DFT results

monoclinic NbYO4 | r2SCAN | high-frequency dielectric constant ε∞ (r2SCAN) 4.47
Al3AsSeS2 (space group Pm), gap: HSE06, wavelength: 589, thickness: 500 | r²SCAN with independent particles and HSE06's gap, where absorption reaches 1 per μm (remark: 1.41 eV above the gap) | E(α = 1 μm⁻¹) 3.41 eV